Calculated properties

RhSn2 (space group Fm-3m), Bi substituting for Sn, 1 in 16 / AM05 (remark: doubtful) / substitution energy: 0.54 eV